DFT results

| Crystal | Space group | System | Theory | Remark | Result |
|---|---|---|---|---|---|
| AgAuSb (110) surface | F-43m | 4.5 Å slab | r2SCAN | doubtful | work function 4.76 eV |
| ZnRh3Cr2 | P4/mmm | - | PBEsol | - | lattice constant a 2.988 Å; lattice constant c 8.853 Å; density 10.04 g/cm³; mean distance to the nearest neighbour 2.554 Å; shortest distance between two atoms 2.530 Å |
| 2H-MoSSe | P63mc | 2D slab, 1-layer-thick film | SCAN | - | mean electron effective mass 0.47 electron masses |
| MoW5 | C2/m | - | r2SCAN | - | volume 15.9 Å³ per atom |
| NiCu3 | I4/mmm | (100) surface, 7.1 Å film | PBEsol | doubtful | density of states within about 0.2 eV of the Fermi level 0.500 states/eV per atom |
| TaTl3S4 | I-43m | substitutional Nb impurity at the Ta site (Nb_Ta), 1/4 substitution | HSE06 | doubtful: it includes the strain energy of another functional's geometry | substitution energy 0.16 eV |
| Y6S3Te5Se | Cm | - | r2SCAN+D3(BJ) | - | mean distance from Se to its 3 nearest neighbours 3.071 Å; mean distance from Te to its 3 nearest neighbours 3.031 Å |
| TiZr2HfN2 (010) surface | Amm2 | 11.4 Å slab | r2SCAN | - | density of states within about 0.2 eV of the Fermi level 0.727 states/eV per atom |
| Ag2In2S3Se | C2 | Ga substituting for In, 1 in 12 | r2SCAN+D4 | - | theoretical widest gap near the Fermi level 0.786 eV; theoretical gap between filled and empty levels 0.786 eV |
| silicon carbide | Cm | - | HSE06 | - | density of states within about 0.4 eV of the Fermi level 0.060 states/eV per atom |
| LaYInGa | - | (110) film, about 8 Å thick | PBEsol | - | work function 3.46 eV |
| Ag4TeO5 (001) surface | I4/m | 5.9 Å slab | r2SCAN+SOC | doubtful: it includes the strain energy of another functional's geometry | surface energy 0.76 J/m² |
| VNb2Ta3N3 | Cm | - | LDA | - | density of states within about 0.4 eV of the Fermi level 0.467 states/eV per atom |
| FeNi2Pt4 | Immm | - | SevenNet-0 (machine-learned potential) | - | formation energy -0.10 eV per atom |
| RhCoVNb5 | Pmm2 | - | PBEsol | - | volume 15.7 Å³ per atom |
| C15 TiCo2 | Fd-3m | Mg substituting for Ti, 1 in 8 | LDA | doubtful: it includes the strain energy of another functional's geometry | substitution energy 1.04 eV |
| CuV5 (010) surface | Cmmm | 12.0 Å slab | MACE-MPA-0 (machine-learned potential) | - | surface energy 2.62 J/m² |
| V2Ba2O5 | P4/mmm | substitutional Ti impurity at the vanadium site (Ti_V), 1/8 substitution | r2SCAN | - | lattice constant a 3.950 Å; lattice constant c 8.121 Å; mean distance from the doped site to its 5 nearest neighbours 1.928 Å; change in volume per atom 3.251 % |
| η-Ti3N2 | R-3m | (11-20) surface, 7.5 Å film | HSE06 | - | theoretical band gap 0.00 eV |
| Zr2N | P-3m1 | - | PET-OMAD-S (machine-learned potential) | - | elastic constant C44 55.90 GPa; Poisson's ratio (Hill average) 0.279; longitudinal speed of sound in a polycrystal 5.934 km/s; transverse speed of sound in a polycrystal 3.286 km/s; elastic Debye temperature 433.1 K |
| InAgAu | - | (001)-oriented film, about 9 Å thick, with tin in place of the outermost gold | HSE06 | - | theoretical band gap 0.00 eV |
| MoZr2Ti2C5 | R3m | substitutional Hf impurity at the Zr site (Hf_Zr) (site 1 of 2), 1/8 substitution | HSE06 | - | density of states within about 0.4 eV of the Fermi level 0.179 states/eV per atom |
| PdCo6Fe (11-20) surface | P3m1 | 6.3 Å slab | HSE12 | doubtful: the run may have ended in a false, metastable or unconverged electronic or spin state | work function 4.10 eV |
| Pb2MgS3 (11-20) surface | P-3m1 | 12.0 Å slab | HSE06 | doubtful: the cells may differ in a second way, such as a distortion that only some of them made, so their differences needn't come from the stated change | theoretical smallest direct gap 2.341 eV |
| HfPtSe3Te | C2/m | sheet, 1 layer | LDA | doubtful | work function 5.03 eV |
| Sn4OF6 (010) surface | P212121 | 10.7 Å slab | LAK | - | electron affinity 2.22 eV |
| Pb3CdSnS5 | R3m | - | PBEsol | - | lowest optical phonon at the zone centre (negative if imaginary) 36.08 cm⁻¹ |
| Au4Er (110) surface | I4/m | 4.7 Å slab | BEEF-vdW | - | net magnetic moment 0.51 μB per atom |
| MoTa (110) surface | I4/mmm | 14.4 Å slab | r2SCAN+SOC | - | density of states within about 0.2 eV of the Fermi level 0.832 states/eV per atom |
| Ni4PtZr | F-43m | - | r2SCAN | - | Poisson's ratio (Hill average) 0.295; longitudinal speed of sound in a polycrystal 5.634 km/s; transverse speed of sound in a polycrystal 3.039 km/s; elastic Debye temperature 433.2 K |
| ordered Cd0.5Hg0.5S (11-20) surface | R3m | 6.2 Å slab | SCAN | - | theoretical band gap 1.53 eV |
| magnesium tin nitride (110) surface | I-42d | 5.1 Å slab | PBEsol | - | ionization potential 4.90 eV |